At the RPBE on rescaled rev-vdW-DF2 geometries level, O in place of one N atom 2.1 Å below the TiN(100) surface (remark: the same calculation in rev-vdW-DF2 missed its lab check on pure metals; run without spin, though it may be magnetic) shows a substitution energy (O taken from gaseous H2O minus H2, N returned to gaseous NH3 minus 3/2 H2) of 0.32 eV.
At the r²SCAN+rVV10 on rescaled rev-vdW-DF2 geometries level, substitutional Mo at the Co site 0.9 Å below the Co/Si-terminated CoSi(100) surface (remark: the same calculation in rev-vdW-DF2 missed its lab check on pure metals; the slab may have a lower magnetic state; the clean slab may be magnetic) shows a substitution energy (Mo taken from solid Mo, Co returned to ferromagnetic solid Co) of 0.92 eV.
At the r²SCAN+rVV10 on rescaled rev-vdW-DF2 geometries level, substitutional P at a top-layer Al site of the Al-terminated θ-CuAl$_{2}$(001) surface (remark: the same calculation in rev-vdW-DF2 missed its lab check on pure metals) shows a substitution energy (P taken from gaseous PH3 minus 3/2 H2, Al returned to solid Al) of -0.14 eV and a segregation energy (from the like site 4.7 Å deep, negative if this site is favored) of -0.69 eV.
According to BEEF-vdW on rescaled rev-vdW-DF2 geometries, Al in place of one Ru atom 4.2 Å below the Ru(0001) surface (remark: the same calculation in rev-vdW-DF2 missed its lab check on pure metals) has a substitution energy (Al taken from solid Al, Ru returned to solid Ru) of -0.67 eV.
At the r²SCAN+rVV10 on rescaled rev-vdW-DF2 geometries level, Si in place of one Ni atom 5.0 Å below the Ni/Si-terminated NiSi(010) surface (axes b < a < c) (remark: the same calculation in rev-vdW-DF2 missed its lab check on pure metals) shows a substitution energy (Si taken from solid Si, Ni returned to ferromagnetic solid Ni) of 2.73 eV.
According to rev-vdW-DF2, one magnesium atom incorporated in delta-phase Ni$_{2}$Si at the silicon lattice site 3.1 Å below the (100) surface terminated by nickel (axes chosen so that b < a < c) (remark: this method missed its lab check on pure metals; the clean slab may be magnetic) has a substitution energy (Mg taken from solid Mg, Si returned to solid Si) of 1.52 eV.
At the BEEF-vdW on rescaled rev-vdW-DF2 geometries level, one sulfur atom incorporated on the rhodium sublattice of RhAl at 4.3 Å below the Al/Rh-terminated (110) face (remark: the same calculation in rev-vdW-DF2 missed its lab check on pure metals) shows a substitution energy (S taken from gaseous H2S minus H2, Rh returned to solid Rh) of 3.87 eV.
According to BEEF-vdW on rescaled rev-vdW-DF2 geometries, N substituting for one Rh atom at a depth of 1.2 Å in Rh(110) (N displaced from the lattice site after relaxation) (remark: the same calculation in rev-vdW-DF2 missed its lab check on pure metals; metastable, as a structure with a displaced host atom lies lower) has a substitution energy (N taken from gaseous NH3 minus 3/2 H2, Rh returned to solid Rh) of 1.88 eV and a segregation energy (from the like site 5.2 Å deep, negative if this site is favored) of -1.54 eV.
According to RPBE on rescaled rev-vdW-DF2 geometries, Al_Ir in IrSi(011) (Si-terminated, site depth 3.5 Å) (axes chosen so that b < a < c) (remark: the same calculation in rev-vdW-DF2 missed its lab check on pure metals; a whole plane shifted sideways, so it may depend on the slab's size) has a substitution energy (Al taken from solid Al, Ir returned to solid Ir) of 0.33 eV.
At the r²SCAN+rVV10 on rescaled rev-vdW-DF2 geometries level, O substituting for one Cu atom at a depth of 2.5 Å in Cu(110) (O displaced from the lattice site after relaxation) (remark: the same calculation in rev-vdW-DF2 missed its lab check on pure metals) shows a substitution energy (O taken from gaseous H2O minus H2, Cu returned to solid Cu) of 2.57 eV and a segregation energy (from the like site 3.7 Å deep, negative if this site is favored) of -0.03 eV.
According to rev-vdW-DF2, P in place of one Mo atom 1.2 Å below the Si-terminated hexagonal MoSi2(10-11) surface (P relaxes off the site) (remark: this method missed its lab check on pure metals; a host atom moved far off its site) has a substitution energy (P taken from gaseous PH3 minus 3/2 H2, Mo returned to solid Mo) of 1.25 eV and a segregation energy (from the like site 4.6 Å deep, negative if this site is favored) of -2.60 eV.
According to rev-vdW-DF2, Zn_Ti in Al$_{3}$Ti(110) (Al-terminated, site depth 4.0 Å) (remark: this method missed its lab check on pure metals) has a substitution energy (Zn taken from solid Zn, Ti returned to solid Ti) of 1.71 eV.
According to BEEF-vdW on rescaled rev-vdW-DF2 geometries, Ge in place of one Co atom in the top plane of the ferromagnetic Co(0001) surface (remark: the same calculation in rev-vdW-DF2 missed its lab check on pure metals) has a substitution energy (Ge taken from solid Ge, Co returned to ferromagnetic solid Co) of -1.16 eV and a segregation energy (from the like site 4.0 Å deep, negative if this site is favored) of -1.01 eV.
According to r²SCAN+rVV10 on rescaled rev-vdW-DF2 geometries, S in place of one Al atom in the top plane of the Al-terminated Al3Ta(110) surface (remark: the same calculation in rev-vdW-DF2 missed its lab check on pure metals) has a substitution energy (S taken from gaseous H2S minus H2, Al returned to solid Al) of -0.14 eV and a segregation energy (from the like site 5.3 Å deep, negative if this site is favored) of -2.10 eV.
According to BEEF-vdW on rescaled rev-vdW-DF2 geometries, Cu_Pt in PtSi(011) (Si-terminated, site depth 1.0 Å) (axes chosen so that b < a < c) (remark: the same calculation in rev-vdW-DF2 missed its lab check on pure metals) has a substitution energy (Cu taken from solid Cu, Pt returned to solid Pt) of 1.43 eV and a segregation energy (from the like site 4.0 Å deep, negative if this site is favored) of 0.02 eV.
According to r²SCAN+rVV10 on rescaled rev-vdW-DF2 geometries, magnesium replacing one host atom in the outermost plane of the iridium (111) surface (remark: the same calculation in rev-vdW-DF2 missed its lab check on pure metals) has a substitution energy (Mg taken from solid Mg, Ir returned to solid Ir) of -1.55 eV and a segregation energy (from the like site 4.4 Å deep, negative if this site is favored) of -0.97 eV.
At the BEEF-vdW on rescaled rev-vdW-DF2 geometries level, Zn in place of one Si atom in the top plane of the Si-terminated NbSi2(10-12) surface (remark: the same calculation in rev-vdW-DF2 missed its lab check on pure metals) shows a substitution energy (Zn taken from solid Zn, Si returned to solid Si) of 0.97 eV and a segregation energy (from the like site 4.1 Å deep, negative if this site is favored) of -0.23 eV.
According to rev-vdW-DF2, Ru_Zr in ZrSi$_{2}$(021) (Si-terminated, site depth 4.3 Å) (axes c < a < b) (remark: this method missed its lab check on pure metals) has a substitution energy (Ru taken from solid Ru, Zr returned to solid Zr) of 2.77 eV and a segregation energy (from the like site 4.6 Å deep, negative if this site is favored) of 0.08 eV.
According to r²SCAN+rVV10 on rescaled rev-vdW-DF2 geometries, one oxygen atom incorporated on the titanium sublattice of TiSi at 5.1 Å below the Si/Ti-terminated (210) face (axes b < c < a, O relaxes off the site) (remark: the same calculation in rev-vdW-DF2 missed its lab check on pure metals) has a substitution energy (O taken from gaseous H2O minus H2, Ti returned to solid Ti) of 3.54 eV.
According to RPBE on r²SCAN geometries, W_Ta in a-Ru$_{37}$Ta$_{37}$N$_{26}$ (unweighted average over sites) (remark: not checked against measurements; a learned potential made the glass; only 2 sites gave a value) has a substitution energy (against bulk W and bulk Ta) of 1.27 eV.
At the rev-vdW-DF2 level, B in place of one Si atom 4.5 Å below the Si-terminated CoSi2(111) surface (remark: this method missed its lab check on pure metals; the thin clean slab is slightly more stable with its upper planes slid; a whole plane shifted sideways, so it may depend on the slab's size) shows a substitution energy (B taken from gaseous BH3 minus 3/2 H2, Si returned to solid Si) of 0.36 eV.
At the BEEF-vdW on rescaled rev-vdW-DF2 geometries level, P substituting for one Sc atom at a depth of 2.6 Å in Sc-terminated ScSi(010) (axes c < a < b, P relaxes off the site) (remark: the same calculation in rev-vdW-DF2 missed its lab check on pure metals) shows a substitution energy (P taken from gaseous PH3 minus 3/2 H2, Sc returned to solid Sc) of 2.63 eV and a segregation energy (from the like site 4.8 Å deep, negative if this site is favored) of -0.16 eV.
According to RPBE on rescaled rev-vdW-DF2 geometries, Ti in place of one N atom 4.8 Å below the N-terminated ε-TaN(10-11) surface (Ti displaced from the lattice site after relaxation) (remark: the same calculation in rev-vdW-DF2 missed its lab check on pure metals; metastable, as a structure with a displaced host atom lies over 1 eV lower) has a substitution energy (Ti taken from solid Ti, N returned to gaseous NH3 minus 3/2 H2) of 7.82 eV.
At the RPBE on rescaled rev-vdW-DF2 geometries level, In substituting for one Pt atom at a depth of 2.3 Å in Pt(111) (remark: the same calculation in rev-vdW-DF2 missed its lab check on pure metals) shows a substitution energy (In taken from gaseous InH3 minus 3/2 H2, Pt returned to solid Pt) of -3.26 eV and a segregation energy (from the like site 4.6 Å deep, negative if this site is favored) of -0.26 eV.
According to RPBE on rescaled rev-vdW-DF2 geometries, antimony incorporated at one Si lattice site 4.4 Å beneath the Si-terminated (111) surface of TiSi$_{2}$ (C54) (indices refer to a cell with a < b < c) (remark: the same calculation in rev-vdW-DF2 missed its lab check on pure metals; the clean surface is partly reconstructed) has a substitution energy (Sb taken from gaseous SbH3 minus 3/2 H2, Si returned to solid Si) of 0.25 eV.
According to rev-vdW-DF2, substitutional F at the Al site 4.9 Å below the Al/Sc-terminated Al$_{3}$Sc(111) surface (F displaced from the lattice site after relaxation) (remark: this method missed its lab check on pure metals) has a substitution energy (F taken from gaseous HF minus ½ H2, Al returned to solid Al) of 0.86 eV.
At the RPBE on rescaled rev-vdW-DF2 geometries level, N in place of one Si atom 5.1 Å below the Si/Ti-terminated Ti5Si3(0001) surface (remark: the same calculation in rev-vdW-DF2 missed its lab check on pure metals) shows a substitution energy (N taken from gaseous NH3 minus 3/2 H2, Si returned to solid Si) of 2.34 eV.
According to BEEF-vdW on rescaled rev-vdW-DF2 geometries, Ag in place of one Si atom 4.2 Å below the Si-terminated MnP-type RhSi(011) surface (axes b < a < c) (remark: the same calculation in rev-vdW-DF2 missed its lab check on pure metals) has a substitution energy (Ag taken from solid Ag, Si returned to solid Si) of 3.42 eV.
According to BEEF-vdW on rescaled rev-vdW-DF2 geometries, Br substituting for one Al atom at a depth of 5.5 Å in Al-terminated γ-TiAl(110) (orientation given in four-atom-cell notation) (remark: the same calculation in rev-vdW-DF2 missed its lab check on pure metals) has a substitution energy (Br taken from gaseous HBr minus ½ H2, Al returned to solid Al) of 2.82 eV.
At the r²SCAN+rVV10 on rescaled rev-vdW-DF2 geometries level, one zirconium atom incorporated on the iridium sublattice of IrAl at 0.3 Å below the Al/Ir-terminated (110) face (remark: the same calculation in rev-vdW-DF2 missed its lab check on pure metals) shows a substitution energy (Zr taken from solid Zr, Ir returned to solid Ir) of 0.12 eV and a segregation energy (from the like site 4.4 Å deep, negative if this site is favored) of -2.37 eV.
At the RPBE on rescaled rev-vdW-DF2 geometries level, Ti substituting for one Al atom at a depth of 2.4 Å in Al(111) (remark: the same calculation in rev-vdW-DF2 missed its lab check on pure metals) shows a substitution energy (Ti taken from solid Ti, Al returned to solid Al) of -0.95 eV and a segregation energy (from the like site 4.7 Å deep, negative if this site is favored) of 0.25 eV.
At the rev-vdW-DF2 level, Pt in place of one Pd atom in the top plane of the Pd(111) surface (remark: this method missed its lab check on pure metals) shows a substitution energy (Pt taken from solid Pt, Pd returned to solid Pd) of 0.00 eV and a segregation energy (from the like site 4.5 Å deep, negative if this site is favored) of 0.10 eV.